Crystal & Symmetry & System & Functional & Remark & net magnetic moment of the simulation cell (spin only) [μB] & Largest on-site spin moment [μB] \\
\hline
ordered Ga0.5Al0.5P & P3m1 & neutral vacancy on the aluminum sublattice (VAl) (site 3 of 4), calculated in a cell of 48 atoms & DFT-LDA & doubtful: the moment doesn't fit the electron count, so bands are partly filled on this k-mesh & 1.205 & 0.455 \\
Mg3CdZn2Se6 & Cm & phosphorus replacing selenium (PSe) (site 2 of 6), 1 of 18 replaced & PBEsol+D3(BJ) & - & 0.997 & 0.175 \\
ordered Mg0.2Zn0.8O & R3m & nitrogen replacing oxygen (NO) (site 4 of 5), 20% N-doped & DD-RSH-CAM & doubtful & 0.360 & 0.275 \\
ordered Sc0.25Ga0.375Al0.375N & Pm & neutral vacancy on the nitrogen sublattice (VN) (next to 1 Al and 3 Sc), calculated in a cell of 32 atoms & TASK & - & 1 & 0.199 \\